Simulation summary

- Cr2 S5 Si2 Te1, isolated sheet: SevenNet-l3i5 (machine-learned potential) (remark: not the ground state) energy of formation -0.56 eV per atom
- orthorhombic C1 Ge1 Si2 (Pmc2₁): PET-MAD-S 1.6 (machine-learned potential) energy of formation 0.18 eV per atom